DFT results

We ran vdW-DF2 on tetragonal titanium tritelluride (TiTe3) (space group P4/mmm, No. 123) (+2% biaxial strain in the (110) plane) and found that its magnetic moment is 0.48 μB/atom.
When triclinic Ge8H24N6NiO4 (space group P-1, No. 2) is calculated with HSE, the magnetic moment is 0.05 μB/atom.
We ran HSE12s on trigonal MnNiSe2O8 (space group P-3m1, No. 164) (remark: not the ground state) and found that its magnetic moment is 0.58 μB/atom.
When cubic PrPd2In (space group Fm-3m, No. 225) (on the lattice of PrAg2In) is calculated with OFR2, the magnetic moment is 0.56 μB/atom.